First-principles data

r²SCAN predicts that CeIrPtSi$_{2}$ (space group #129) has a d$_{NN}$(Pt–Si) of 2.43 Å, a d$_{NN}$(Ir–Si) of 2.44 Å and a d$_{NN}$(Ce–Pt) of 3.19 Å. r²SCAN predicts that Cu2FeGeS4 (space group I-42m) has a net spin moment of 0.0 μB/atom.